DFT results

r2SCAN gives In4As3Bi (P-43m) a Voigt–Reuss–Hill shear modulus of 24.56 GPa, a modulus of elasticity (Hill average) of 63.43 GPa, a stiffness matrix element C11 of 72.56 GPa, a stiffness matrix element C12 of 39.72 GPa, a stiffness matrix element C44 of 32.16 GPa and a νH of 0.291.
PET-OMat-S (machine-learned potential) predicts that CdCN2 (No. 119) has a Voigt–Reuss–Hill shear modulus of 8.66 GPa, a modulus of elasticity (Hill average) of 24.73 GPa, a stiffness matrix element C11 of 75.92 GPa, a stiffness matrix element C12 of 19.43 GPa, a stiffness matrix element C13 of 63.87 GPa and a stiffness matrix element C33 of 170.6 GPa.
SevenNet-l3i5 (machine-learned potential) predicts that AgPdYMg (No. 216) has a Voigt–Reuss–Hill shear modulus of 12.49 GPa, a modulus of elasticity (Hill average) of 35.56 GPa, a stiffness matrix element C11 of 95.70 GPa, a stiffness matrix element C12 of 67.67 GPa, a stiffness matrix element C44 of 11.57 GPa and a νH of 0.423.
PET-OMAD-S (machine-learned potential) predicts that InNbO4 (C2/m) has a Voigt–Reuss–Hill shear modulus of 41.31 GPa, a modulus of elasticity (Hill average) of 113.8 GPa, a largest normal-mode wavenumber at the simulation cell's Brillouin-zone center of 874.4 cm-1, a νH of 0.378, a polycrystalline longitudinal sound velocity of 6.319 km/s and an isotropic aggregate VS of 2.801 km/s.
PET-OMat-S (machine-learned potential) predicts that CaLi2Si (No. 216) has a Voigt–Reuss–Hill shear modulus of 11.42 GPa, a modulus of elasticity (Hill average) of 30.92 GPa, a stiffness matrix element C11 of 50.63 GPa, a stiffness matrix element C12 of 27.41 GPa, a stiffness matrix element C44 of 11.30 GPa and a νH of 0.353.
SevenNet-l3i5 (machine-learned potential) gives Pt4Ru (No. 87) a Voigt–Reuss–Hill shear modulus of 71.03 GPa, a modulus of elasticity (Hill average) of 195.3 GPa, a stiffness matrix element C11 of 340.4 GPa, a stiffness matrix element C12 of 204.7 GPa, a stiffness matrix element C13 of 228.8 GPa and a stiffness matrix element C33 of 331.0 GPa.
PET-OMAD-S (machine-learned potential) gives ZnTiSc (No. 129) a Voigt–Reuss–Hill shear modulus of 39.61 GPa, a modulus of elasticity (Hill average) of 102.2 GPa, a stiffness matrix element C11 of 113.8 GPa, a stiffness matrix element C12 of 55.45 GPa, a stiffness matrix element C13 of 71.77 GPa and a stiffness matrix element C33 of 109.4 GPa.
vdW-DF3-opt2 predicts that Sr2SBr2 (No. 166) has a Voigt–Reuss–Hill shear modulus of 11.45 GPa, a modulus of elasticity (Hill average) of 29.08 GPa, a stiffness matrix element C11 of 51.15 GPa, a stiffness matrix element C12 of 14.07 GPa and a stiffness matrix element C13 of 11.70 GPa.
PET-OMAD-S (machine-learned potential) predicts that ZrSi2C3 (No. 119) (remark: doubtful: the cell is unstable against strain in DFT) has a Voigt–Reuss–Hill shear modulus of 45.11 GPa, a modulus of elasticity (Hill average) of 125.0 GPa, a stiffness matrix element C11 of 364.4 GPa, a stiffness matrix element C12 of 49.17 GPa, a stiffness matrix element C13 of 128.8 GPa and a stiffness matrix element C33 of 287.5 GPa.
PET-OMAD-S (machine-learned potential) predicts that CuPdSb2 (No. 164) has a Voigt–Reuss–Hill shear modulus of 29.58 GPa, a modulus of elasticity (Hill average) of 80.52 GPa, a stiffness matrix element C11 of 127.7 GPa, a stiffness matrix element C12 of 81.62 GPa, a stiffness matrix element C13 of 73.85 GPa and a stiffness matrix element C33 of 156.3 GPa.
PBEsol predicts that SnLiRbCl6 (No. 149) has a Voigt–Reuss–Hill shear modulus of 6.23 GPa, a modulus of elasticity (Hill average) of 16.26 GPa, a stiffness matrix element C11 of 26.02 GPa, a stiffness matrix element C12 of 10.73 GPa and a stiffness matrix element C13 of 9.33 GPa.
MACE-MPA-0 (machine-learned potential) predicts that Zr3LaN4 (No. 65) has a Voigt–Reuss–Hill shear modulus of 113.0 GPa, a modulus of elasticity (Hill average) of 284.9 GPa, a νH of 0.261, a polycrystalline longitudinal sound velocity of 6.957 km/s, an isotropic aggregate VS of 3.959 km/s and an elastic-constant Debye temperature TD of 550.4 K.
PET-OMAD-S (machine-learned potential) predicts that GaAsO4 (No. 82) has a Voigt–Reuss–Hill shear modulus of 16.78 GPa, a modulus of elasticity (Hill average) of 40.82 GPa, a stiffness matrix element C11 of 51.27 GPa, a stiffness matrix element C12 of -2.09 GPa, a stiffness matrix element C13 of 20.12 GPa and a stiffness matrix element C33 of 39.26 GPa.
SevenNet-0 (machine-learned potential) gives Pd2SrBaSi2Ge4 (No. 38) a Voigt–Reuss–Hill shear modulus of 15.78 GPa, a modulus of elasticity (Hill average) of 44.20 GPa, a largest normal-mode wavenumber at the simulation cell's Brillouin-zone center of 318.9 cm-1, an enthalpy of mixing ΔH_mix from the I4mm end members BaPdSiGe2 and SrPdSiGe2 of 1.269 meV per atom, a νH of 0.401 and a polycrystalline longitudinal sound velocity of 3.908 km/s.
PBEsol gives InVO4 (Cmcm) a Voigt–Reuss–Hill shear modulus of 42.05 GPa, a modulus of elasticity (Hill average) of 107.8 GPa, a νH of 0.281, a polycrystalline longitudinal sound velocity of 5.416 km/s and an isotropic aggregate VS of 2.987 km/s.
PBEsol predicts that RhNaTe2 (No. 164) has a Voigt–Reuss–Hill shear modulus of 24.28 GPa, a modulus of elasticity (Hill average) of 62.14 GPa, a stiffness matrix element C11 of 106.1 GPa, a stiffness matrix element C12 of 37.25 GPa, a stiffness matrix element C13 of 30.95 GPa and a stiffness matrix element C33 of 48.01 GPa.
MACE-MPA-0 (machine-learned potential) gives Rb2Ag2ThO4 (C2/m) a Voigt–Reuss–Hill shear modulus of 20.99 GPa, a modulus of elasticity (Hill average) of 54.87 GPa, a largest normal-mode wavenumber at the simulation cell's Brillouin-zone center of 577.7 cm-1, a νH of 0.307, a polycrystalline longitudinal sound velocity of 3.492 km/s and an isotropic aggregate VS of 1.843 km/s.
MACE-MPA-0 (machine-learned potential) predicts that Pt2Nb (No. 139) has a Voigt–Reuss–Hill shear modulus of 47.08 GPa, a modulus of elasticity (Hill average) of 132.7 GPa, a stiffness matrix element C11 of 269.6 GPa, a stiffness matrix element C12 of 268.9 GPa, a stiffness matrix element C13 of 167.2 GPa and a stiffness matrix element C33 of 464.9 GPa.
r2SCAN gives zinc-blende Si0.5Ge0.5 (No. 216) (at 1.5 GPa) a Voigt–Reuss–Hill shear modulus of 65.36 GPa, a modulus of elasticity (Hill average) of 158.4 GPa, a stiffness matrix element C11 of 156.4 GPa, a stiffness matrix element C12 of 59.16 GPa and a stiffness matrix element C44 of 79.69 GPa.
PET-OMAD-S (machine-learned potential) predicts that K2Cd2STe2 (C2/m) has a Voigt–Reuss–Hill shear modulus of 6.81 GPa, a modulus of elasticity (Hill average) of 18.19 GPa, a νH of 0.336, a polycrystalline longitudinal sound velocity of 2.530 km/s, an isotropic aggregate VS of 1.257 km/s and an elastic-constant Debye temperature TD of 131.6 K.
CHGNet 0.3.0 (machine-learned potential) gives MoY3O6 (No. 148) a Voigt–Reuss–Hill shear modulus of 35.82 GPa, a modulus of elasticity (Hill average) of 97.00 GPa, a stiffness matrix element C11 of 167.6 GPa, a stiffness matrix element C12 of 79.70 GPa, a stiffness matrix element C13 of 92.83 GPa and a stiffness matrix element C33 of 134.1 GPa.
MACE-MPA-0 (machine-learned potential) gives Ge3N2O3 (No. 63) a Voigt–Reuss–Hill shear modulus of 75.60 GPa, a modulus of elasticity (Hill average) of 192.6 GPa, a νH of 0.274, a polycrystalline longitudinal sound velocity of 6.663 km/s, an isotropic aggregate VS of 3.719 km/s and an elastic-constant Debye temperature TD of 551.6 K.
rVV10 gives AlPtF6 (No. 12) a Voigt–Reuss–Hill shear modulus of 24.20 GPa, a modulus of elasticity (Hill average) of 62.13 GPa and a νH of 0.284.
SevenNet-0 (machine-learned potential) gives ordered CrTe1.25Se0.75 (No. 146) a Voigt–Reuss–Hill shear modulus of 32.59 GPa, a modulus of elasticity (Hill average) of 78.99 GPa, a largest normal-mode wavenumber at the simulation cell's Brillouin-zone center of 199.2 cm-1, an enthalpy of mixing ΔH_mix from the Pa-3 end members CrSe2 and CrTe2 of 10.89 meV per atom, a νH of 0.212 and a polycrystalline longitudinal sound velocity of 3.635 km/s.
LDA gives Li3SbS3Te (R3m) a Voigt–Reuss–Hill shear modulus of 4.19 GPa, a modulus of elasticity (Hill average) of 10.84 GPa, a stiffness matrix element C11 of 15.82 GPa, a stiffness matrix element C12 of 5.33 GPa and a stiffness matrix element C13 of 6.85 GPa.
SevenNet-0 (machine-learned potential) predicts that SnZnBa2 (No. 225) has a Voigt–Reuss–Hill shear modulus of 5.78 GPa, a modulus of elasticity (Hill average) of 15.78 GPa, a stiffness matrix element C11 of 22.03 GPa, a stiffness matrix element C12 of 17.99 GPa, a stiffness matrix element C44 of 11.29 GPa and a νH of 0.364.
PBEsol gives ordered Rb2S0.5Se0.5 (No. 123) a Voigt–Reuss–Hill shear modulus of 7.53 GPa, a modulus of elasticity (Hill average) of 19.60 GPa, a stiffness matrix element C11 of 26.12 GPa, a stiffness matrix element C12 of 13.02 GPa and a stiffness matrix element C13 of 10.32 GPa.
MACE-MPA-0 (machine-learned potential) predicts that AlAuS2 (No. 84) has a Voigt–Reuss–Hill shear modulus of 6.46 GPa, a modulus of elasticity (Hill average) of 15.17 GPa, a stiffness matrix element C11 of 13.94 GPa, a stiffness matrix element C12 of -4.29 GPa, a stiffness matrix element C13 of 4.76 GPa and a stiffness matrix element C33 of 57.80 GPa.
SevenNet-l3i5 (machine-learned potential) gives Al3InAsBi3 (Pmm2) a Voigt–Reuss–Hill shear modulus of 12.13 GPa, a modulus of elasticity (Hill average) of 33.06 GPa, a largest normal-mode wavenumber at the simulation cell's Brillouin-zone center of 271.6 cm-1, an enthalpy of mixing ΔH_mix from the Pmm2 end members Al4AsBi3 and In4AsBi3 of 11.53 meV per atom, a νH of 0.363 and a polycrystalline longitudinal sound velocity of 3.153 km/s.
PET-MAD-S 1.6 (machine-learned potential) predicts that Al4Ru5Ta (No. 123) has a Voigt–Reuss–Hill shear modulus of 113.5 GPa, a modulus of elasticity (Hill average) of 287.4 GPa, a stiffness matrix element C11 of 355.3 GPa, a stiffness matrix element C12 of 136.0 GPa, a stiffness matrix element C13 of 123.8 GPa and a stiffness matrix element C33 of 362.6 GPa.
PET-OMat-S (machine-learned potential) gives Ga7N3As4 (No. 146) a Voigt–Reuss–Hill shear modulus of 55.67 GPa, a modulus of elasticity (Hill average) of 138.0 GPa, a stiffness matrix element C11 of 174.6 GPa, a stiffness matrix element C12 of 50.73 GPa, a stiffness matrix element C13 of 38.94 GPa and a stiffness matrix element C33 of 187.8 GPa.
MACE-MPA-0 (machine-learned potential) predicts that Hg3Cd5Se4Te4 (No. 160) has a Voigt–Reuss–Hill shear modulus of 12.94 GPa, a modulus of elasticity (Hill average) of 34.66 GPa, a stiffness matrix element C11 of 58.75 GPa, a stiffness matrix element C12 of 27.96 GPa, a stiffness matrix element C13 of 22.52 GPa and a stiffness matrix element C33 of 60.26 GPa.